First-principles data

With PBEsol, we obtain for an individual Hf atom on the (211) surface of W (remark: the same calculation in r2SCAN+rVV10 missed its lab check on barriers) a minimum activation energy for surface diffusion by hopping of 0.579 eV, a ΔE_hop, second easiest direction of 2.876 eV and a surface exchange barrier of 2.204 eV.
With r2SCAN, we obtain for Ca interstitial migration in zinc-blende indium phosphide (F-43m) (path: the lowest for long-range travel, charge +2) a migration barrier E_m of 1.35 eV.
With LAK on r2SCAN geometries, we obtain for an O atom (bonded to 3 Ga; 2.83 Å from the defect) at an O vacancy holding one H (charge -1; as H on metal; the missing O was bonded to 3 Ga; nearest metals Ga at 1.6 Å, Ga at 1.7 Å, Ga at 2.2 Å, Ga at 3.2 Å and Ga at 3.3 Å) in amorphous Ga-Zn mixed oxide with a molar Ga-to-Zn ratio of 5:1 (remark: such values missed their lab check; a learned potential made the glass; metals trap two of the electrons) a ¹⁷O quadrupolar coupling constant C_Q of 5.73 MHz.
Calculations on Hf on Si's site next to Zr on Si's site in alpha-quartz SiO2 (P3221) (in its lowest form at each charge) with DD-r2SCAN (remark: the pair may not be bound; not checked against measurements) yield an algebraically smallest eigenvalue of P_ij, the elastic dipole tensor, in the 0 charge state (positive if the crystal expands) of 5.2 eV, a median of the three elastic dipole tensor eigenvalues for the defect with charge 0 (positive when the crystal tends to expand) of 5.9 eV and a maximum eigenvalue of the elastic dipole tensor P_ij for q = 0 (positive = expansive) of 16.6 eV.
With RPBE//rev-vdW-DF2, we obtain for CH3CH(CH3)OH adsorbed on the (110) face of molybdenum with an existing adlayer of 2.3 EtCp/nm² (slab cell with a surface area of 1.75 nm²) (remark: the same calculation in rev-vdW-DF2 missed its lab check on clean surfaces) an adsorption energy (negative values indicate binding) of 0.45 eV.
Calculations on the reaction AlH(CH3)2* → Al(CH3)2* + H* on Al/Ni-terminated NiAl(110) with 2.4 dmap (1-dimethylamino-2-propoxide) per nm² preadsorbed (1.64 nm² cell, dmap: 1-dimethylamino-2-propoxide) with RPBE//rev-vdW-DF2 (remark: this method puts whole depositions too far uphill; the layer rearranges into a higher form than its reference, and a lower one may exist; an adsorbed state may be short-lived; the layer rearranges into a lower form than its reference; the layer has a lower arrangement that the search missed) yield a surface reaction energy ΔE, each adsorbate in its own cell of -0.74 eV.
Calculations on B on Si's site next to S on Si's site in diamond cubic Si (Fd-3m) (net spin 0 μB at charge +1 and 1 μB at charge 0) with r2SCAN (remark: from an extrapolated curve; such barriers missed their lab check, and real ones can be far lower) yield a classical barrier to hole trapping by the defect in charge state 0, from configuration-coordinate curves of 1.43 eV.
Calculations on the etch step (*Ge)(*GeH)(*Si)Si(OH) + HF(g) + HF(g) → (*Ge)(*GeH)(*Si)SiF + HF(g) + H2O(g) (HF replacing OH, with a second HF as the proton's relay) on mixed OH/H termination of Si0.5Ge0.5(100), with OH on the dimer Si and H on the dimer Ge, on alternate sides of the row (one Si at the site coordinated before the step to O at 1.66 Å, Si at 2.37 Å and Ge at 2.39 and 2.46 Å, 1.22 nm² simulation cell) with r2SCAN+rVV10 (remark: not checked against measurements; one random arrangement of the alloy) yield a coadsorption energy of the two molecules before reaction (negative = bound) of -1.19 eV, a net reaction energy including product desorption, relative to the separated reactants of -0.41 eV, a reaction energy to the adsorbed products, referenced to the separated reactants, excluding desorption of -1.29 eV and a combined desorption energy of the two gas-phase products of 0.88 eV.
With rev-vdW-DF2//r2SCAN+rVV10, we obtain for the etch step *RuF3 + *F → RuF4(g) (the Ru is an adatom, and takes F from the terrace) on RuAl(110) with 1.0 F per nm² on its terrace (1.00 nm² cell) (remark: not checked against measurements; its electronic state is in doubt; r2SCAN+rVV10's magnetism here may be an artefact) an energy change of the surface reaction up to the adsorbed products, without desorption of 1.00 eV and a reaction energy to the adsorbed product in its lowest form found of 0.54 eV.
With HSE06, we obtain for a Lu–Ti defect pair (Lu_{Hf}–Ti_{Hf}) in baddeleyite-type hafnium oxide (charge 0, spin 1/2, about C1 symmetry, nucleus: O with 3 Hf at 2.04 to 2.15 Å, 2.74 Å from the atom with the most spin) a PAW-sphere p spin population of the atom of 0.032 electrons.
With r2SCAN, we obtain for an O vacancy with added F near the interface of amorphous ZrO2 on amorphous Al2O3 (1.9 Å into the amorphous Al2O3 from interface 1) (remark: one site in one model; a lower structure may be missing; not checked against measurements) an E_b (positive if bound) vs. interstitial F 5.5 Å into amorphous Al2O3, E_F at the valence band maximum of amorphous ZrO2 of 1.12 eV and an E_b(F) referenced to F interstitial 5.5 Å inside a-Al2O3, bound > 0, E_F = midgap of a-ZrO2 of 1.12 eV.
Calculations on the recoil ejection of SiF from the surface of β-Si3N4(0001) with 6.0 NH2 and 6.0 NH per nm², then modified (NH2 replaced by F: 0.7 per nm²) (21.81 eV center-of-mass recoil of SiF along the outward normal, with its Si atom 2.32 Å below the highest atom and 3 Si-N bonds to the substrate, cell area 1.50 nm², T = 0 K, one trajectory) with r2SCAN molecular dynamics yield a potential energy change at 5.73 fs of 2.40 eV, a potential energy change at 11.62 fs of 6.07 eV, a potential energy change at 18.99 fs of 9.63 eV, a potential energy change at 27.11 fs of 11.91 eV, a potential energy change at 37.54 fs of 13.83 eV and a potential energy change at 47.81 fs of 14.84 eV.
Calculations on an O atom (bonded to 2 In and 2 Zn; 3.72 Å from the defect) at interstitial H (charge +1; as a hydroxyl; nearest metals Zn at 2.3 Å, Zn at 2.5 Å, In at 2.7 Å, In at 2.7 Å and In at 2.7 Å) in amorphous In-Zn mixed oxide with a molar In-to-Zn ratio of 1:2 with HSE06 on r2SCAN geometries (remark: such values missed their lab check; a learned potential made the glass) yield a ¹⁷O quadrupolar coupling constant C_Q of 5.20 MHz.
Calculations on interstitial Zr in amorphous Ni55W45 (initial guess: largest voids, structure relaxed, mean across sites) with RPBE on r2SCAN geometries (remark: not checked against measurements; a learned potential made the glass) yield an E_sol vs. bulk Zr of -0.22 eV.
With RPBE//r2SCAN+rVV10, we obtain for the reaction InCl(g) → InCl* (adsorption of a growth species) on adsorbate-free GaSb(110) (in-plane supercell area 1.58 nm²) (remark: not checked against measurements) an adsorbate binding energy E_b (negative if bound) of -0.56 eV.
Calculations on an In atom (bonded to 6 O at 2.09 to 2.34 Å) in non-crystalline In–Ga–Zn oxide with [In]:[Ga]:[Zn] = 2:1:3 (non-defective cell, melt-quench realization 7) with r2SCAN (remark: such values missed their lab check, which had only other elements; a learned potential made the glass; the sign means little, as η is near 1) yield a C_Q(¹¹⁵In) of -192 MHz and an electric field gradient asymmetry parameter of 0.90.